r²SCAN gives Cs2PtHg (P-3m1) a platinum electric field gradient (V_zz) of -26.6 ×10²¹ V/m² and a η of the EFG at Pt of 0.00. r2SCAN+U gives trigonal SrFeOsO₆ (P312) an osmium electric field gradient (V_zz) of -17.4 ×10²¹ V/m², a η of the EFG at Os of 0.00, an abs(C_Q) for Os of 362 MHz and a highest-frequency Os NQR line of 181 MHz. r2SCAN+U shifted to the HSE06 gap predicts that orthorhombic Ba₄Fe₃O₁₀ (Cmce) has a calculated blueshift of the absorption onset from the bandgap of 0.01 eV, a photon energy hν at the 10 per micron onset of direct absorption of 1.08 eV, a coefficient of direct absorption for 589 nm light of 16 per μm and a theoretical maximum power conversion efficiency of a 0.5 μm thick solar cell from direct absorption of 30.9 %. r²SCAN predicts that tetragonal Na₃WO₄Cl (P4/nmm) (at 300 K) has a phonon thermal diffusivity D_ph of 0.58 mm²/s and an anharmonic phonon line width in % of frequency (heat-capacity-weighted average) of 5.4. r2SCAN + spin-orbit coupling gives Y2CoIr3 (R-3m) an orbital moment per Y atom for M ∥ [0.40 0.81 1] of -0.004 μ_B, an orbital moment per Co atom for M ∥ [0.40 0.81 1] of 0.090 μ_B, an orbital moment per Ir atom for M ∥ [0.40 0.81 1] of 0.023 μ_B, an orbital moment per Y atom for M ∥ [0.50 1 −0.12] of 0.002 μ_B, an orbital moment per Co atom for M ∥ [0.50 1 −0.12] of 0.093 μ_B and an orbital moment per Ir atom for M ∥ [0.50 1 −0.12] of 0.018 μ_B. HSE06 gives Te on Ge's site in GeSb2Te4 (R3m) (remark: further charges may be stable) a transition level ε(2+/0) measured from the VBM of 0.07 eV and a transition level ε(2+/0) measured down from the CBM of 0.33 eV. r2SCAN with HSE06 band edges gives Si on Nb's site in B-Nb2O5 (C2/c) (in the growth that favours it most) a defect formation energy at mid-gap of 2.51 eV. r²SCAN gives monoclinic TlBiP₂S₆ (P2₁) an rms vibrational amplitude of thallium along a single axis at T = 298 K of 0.190 Å, an rms vibrational amplitude of bismuth along a single axis at T = 298 K of 0.145 Å, an rms vibrational amplitude of phosphorus along a single axis at T = 298 K of 0.116 Å and an rms vibrational amplitude of sulfur along a single axis at T = 298 K of 0.137 Å. r2SCAN+rVV10 gives Ba₃SiO₅ (112) on CaPtO₃ (110) a work of separation W_sep of 0.95 J/m2. r²SCAN predicts that the 197Au Mössbauer spectrum of SrPdAuGa2 (P4/nmm) has an Au Mössbauer ΔE_Q of -0.28 mm/s, a gold electric field gradient (V_zz) of -2.60 ×10²¹ V/m² and a η of the EFG at Au of 0.00. r2SCAN with HSE06 band edges predicts that a Cl_O center in triclinic Lu₄Zr₃O₁₂ (P1) (site 1a at 0.47 0.63 0.18, in the growth that favours it most) has a defect formation energy at mid-gap of 0.89 eV. r2SCAN+rVV10 predicts that Rh(111) on AlPO4(10−12) (berlinite structure) (remark: this method failed a lab check: a work of adhesion's change between two substrates) has a work of separation W_sep of 0.88 J/m2, a min(W_sep, 2γ_metal) of 0.88 J/m2 and a contact angle θ of 132 °. r2SCAN+rVV10 predicts that La4SbAs2 (Cmcm) has an abs(C_Q) for As of 10.0 MHz and a highest-frequency As NQR line of 5.51 MHz. r2SCAN+rVV10 predicts that InGaAs₂ (001) [zincblende (100)] on InAs (100), lattice match 4 has an ideal work of separation of 1.84 J/m2. r2SCAN+rVV10 with HSE06 band edges gives a Ti_Al center in dehydroxylated pyrophyllite (Al₂Si₄O₁₁) (in the growth that favours it most) a defect formation energy at mid-gap of 0.30 eV. r2SCAN with HSE06 band edges gives a Li_Nb center in ilmenite LN (remark: further charges may be stable) a transition level ε(4+/3+) measured from the VBM of 0.67 eV and a transition level ε(3+/2+) measured from the VBM of 1.24 eV. r²SCAN gives the 193Ir nuclear gamma resonance (NGR) spectrum of monoclinic IrSn₃Ge (C2/m) an Ir Mössbauer ΔE_Q of -1.14 mm/s, an iridium electric field gradient (V_zz) of -7.27 ×10²¹ V/m² and a η of the EFG at Ir of 0.29. r²SCAN predicts that CaCu5-type GdCo₅ has a magnetic moment per atom of 0.14 Bohr magnetons per atom. Experimentally, it has a saturation moment per atom of 0.217 μB (CaCu5 type, 1.4 K). r2SCAN+rVV10 gives monoclinic Fr₂HgPo₂ (C2/m) a mercury electric field gradient (V_zz) of -62.4 ×10²¹ V/m², a η of the EFG at Hg of 0.02, an abs(C_Q) for Hg of 584 MHz and a highest-frequency Hg NQR line of 292 MHz. r2SCAN + spin-orbit coupling gives holes in BaMgSnSb2 (Cmc21) (remark: The undoped crystal's own electrons and holes change the coefficient by 10 μV/K or more up to 10²¹ per cm³ at 300 K, up to 10²¹ at 600 K and up to 10²¹ at 900 K, and the second set's often at heavier doping and lower temperature too. Those values, of which some even have their sign reversed, hang on the overlap, and on giving electrons and holes the same relaxation time. r2SCAN can close a real gap. HSE06 gives these bands no gap) a maximum S²σ/τ at room temperature of 0.28 ×10¹⁰ W/(m K² s). HSE06 + spin-orbit coupling gives orthorhombic SrAu₂SnSe₄ (I222) an intrinsic Seebeck coefficient at 600 K with DOS scattering of -251 μV/K. r²SCAN predicts that the 197Au nuclear gamma resonance (NGR) spectrum of tetragonal Sc₂Mg₂PtAuZn₂ (P4̄m2) has an Au Mössbauer ΔE_Q of -0.16 mm/s, a gold electric field gradient (V_zz) of -1.50 ×10²¹ V/m² and a η of the EFG at Au of 0.00. r2SCAN+rVV10 gives orthorhombic HoTe₃ (holmium tritelluride) (Cmcm) a luminous transmittance of a 10 nm thick film of 57 %. r²SCAN gives tetragonal Mg₂Pd₅Au (I4/mmm) a gold electric field gradient (V_zz) of -13.9 ×10²¹ V/m² and a η of the EFG at Au of 0.00. r²SCAN predicts that tetragonal CrMnFeGe (I4̄m2) has a chromium electric field gradient (V_zz) of -0.28 ×10²¹ V/m², a η of the EFG at Cr of 0.00, an abs(C_Q) for Cr of 1.03 MHz, a highest-frequency Cr NQR line of 0.513 MHz, a manganese electric field gradient (V_zz) of 2.12 ×10²¹ V/m² and a η of the EFG at Mn of 0.00. r²SCAN predicts that orthorhombic SrHg₂ (Imma) has an abs(C_Q) for Hg of 299 MHz and a highest-frequency Hg NQR line of 150 MHz. r2SCAN+rVV10 with HSE06 band edges gives the 2D heterostructure WSe₂/BiTeI (remark: unreliable, as it has next to no gap; this method failed a lab check: barrier for holes) a ΔE_v (BiTeI relative to WSe₂) of -1.037 eV. r2SCAN+rVV10 with HSE06 band edges gives a Nb_Mo center in monoclinic In₂MoO₄(TeO₃)₂ (P2₁/c) (in the growth that favours it most) a defect formation energy at mid-gap of 1.37 eV. r²SCAN predicts that the 193Ir nuclear gamma resonance (NGR) spectrum of monoclinic YTiIrO₆ (C2/c) has an Ir Mössbauer ΔE_Q of 2.14 mm/s, an iridium electric field gradient (V_zz) of 13.6 ×10²¹ V/m² and a η of the EFG at Ir of 0.32. HSE06 gives a Gaᵢ center in orthorhombic NaGaO₂ (sodium metagallate) (Pna2₁) a transition level ε(3+/+) measured from the VBM of 2.76 eV and a transition level ε(3+/+) measured down from the CBM of 1.89 eV. r2SCAN+rVV10 gives monoclinic CaAgHgCl₅ (C2/c) a mercury electric field gradient (V_zz) of -32.2 ×10²¹ V/m², a η of the EFG at Hg of 0.39, an abs(C_Q) for Hg of 301 MHz and a highest-frequency Hg NQR line of 154 MHz. r²SCAN predicts that the 193Ir nuclear gamma resonance (NGR) spectrum of trigonal Sr₂IrIn₆ (P3̄m1) has an Ir Mössbauer ΔE_Q of -1.16 mm/s, an iridium electric field gradient (V_zz) of -7.53 ×10²¹ V/m² and a η of the EFG at Ir of 0.00.